Computed values

crystal	space group	theory	result
In6TeO12	R-3	r2SCAN meta-GGA	heat of formation -1.72 eV atom⁻¹
ordered CsHg0.5Cd0.5F3	Fm-3m	r2SCAN meta-GGA	fully quasi-harmonic mean linear thermal expansivity at T = 300 K computed with r2SCAN 14.5 10⁻⁶/K; absolute ratio of negative- to positive-Grüneisen mode contributions to thermal expansion at 300 K, calculated with r²SCAN 6 %; (∂P/∂T)_V (high-T limit, r2SCAN) 2.55 MPa/K